| Compound | Symmetry | System | Method | mh* (harmonic average over directions) [m0] |
|---|---|---|---|---|
| MgCdS2 | No. 156 | on the lattice of MgZnS2 | rMS-RPBEl | 0.581 |